Simulation summary

At the r²SCAN+rVV10 level, a C atom (bonded to O and Ru; one of 2 alike) of intact adsorbed RuCpEt(CO)2 on hydroxylated monoclinic ZrO2(-111), with 4.5 bridging OH per nm² (coverage 0.75 per nm²) shows an internuclear distance of the carbon-oxygen bond of 1.16 Å, an internuclear distance of the carbon-ruthenium bond of 1.84 Å and a height along the surface normal, measured from the adsorbate-free slab's topmost heavy atom of 1.6 Å.
At the optB88-vdW//rev-vdW-DF2 level, an adlayer of NH on Al/Cu-terminated θ-CuAl2(101) (1.41 nm² cell) (remark: not checked against measurements; lies above a mixture of thinner and denser layers in rev-vdW-DF2) shows an average formation energy per adsorbate with respect to NH3 and H2 gases, 2.1 adsorbates/nm² of -0.99 eV.
At the r2SCAN meta-GGA level, an ordered alloy formed by replacing 1 out of every 16 Ru atoms with Ta in ruthenium (Ru) (space group P63/mmc) (Ru15Ta (P-6m2), uncharged cell, stretched in the [0001] direction with all other strains free to relax) (remark: run without spin, though a magnetic state lies lower at the highest stress) shows a bond length d of the most stretched Ru–Ru pair at a tensile strain of 10% of 2.853 Å, a bond length d of the most stretched Ru–Ru pair at a tensile strain of 11.2% of 2.935 Å, a bond length d of the most stretched Ru–Ru pair at a tensile strain of 12.5% of 3.015 Å and a bond length d of the most stretched Ru–Ru pair at a tensile strain of 15% of 3.140 Å.
At the r2SCAN meta-GGA level, an additional N atom in a-W36Si14N50 (in one simulation cell, at the highest saddle point of the most favorable long-range diffusion path, 1.78, 1.95 and 2.42 Å from neighboring W atoms) (remark: a learned potential made the glass) shows a Bader atomic charge q(N) of -1.29 e, an estimated partial volume per N atom of 14.4 Å^3 and a largest displacement magnitude among host atoms (on N) of 0.78 Å.